[r²SCAN+rVV10] SnO2 (rutile, P4₂/mnm, clean (110) surface), top Sn atom (originally bonded to 5 O) carrying 3 acnac (the surface has 3 H on its O atoms; acnac = 4-iminopent-2-en-2-olate), lateral cell area of 1.29 nm² (remark: a state may be metastable; crowded by its periodic images; sensitive to the slab's thickness): Bader charge of the Sn atom = 2.58 e, net Bader charge of all ligands = -1.54 e, Δz(Sn), outward positive = 3.55 Å, shortest bond distance from the Sn atom to the surface = 2.01 Å, remaining surface coordination of the Sn atom, ligands excluded = 1
[DFT (r2SCAN)] Ga7AlAs8 (space group #216), substitutional Sn on the Ga site, ordered compound, not a random alloy, Wyckoff site 4a, 4 × As at d_avg = 2.46 Å: Bader charge of the Sn atom in charge state +1 = 0.85 e